Within DD-PBE0 on HSE06 geometries, the complex formed by C incorporated on the Si sublattice and P incorporated on the Si sublattice in beta-Si3N4 (charge 0, spin 1/2, about C1 symmetry, nucleus: Si with 4 N at 1.75 to 1.78 Å, 2.99 Å from the atom with the most spin) (remark: the isotropic part lacks core polarization) is found to have an isotropic ²⁹Si hyperfine coupling a of -65.6 MHz and an axial ²⁹Si hyperfine coupling b (A∥ = a + 2b) of -3.90 MHz.